WC predicts that the (112̄0) surface of scandium oxide ScO (R3̄m, rhombohedral) (t_film = 8.2 Å) (remark: doubtful: it includes the strain energy of another functional's geometry) has a γ_surf of 1.32 J/m^2.
DFT (LDA) predicts that intermetallic Co₃Cu₂Al₈(110) (Cmmm, orthorhombic) (t_film = 19.6 Å) (remark: doubtful: it includes the strain energy of another functional's geometry) has a γ_surf of 1.59 J/m^2.